Simulation summary

Task: estimate the DFT-r2SCAN result for PtIn (space group C2/m) (remark: without LO-TO splitting).
Answer: highest optical phonon frequency at Γ 210 1/cm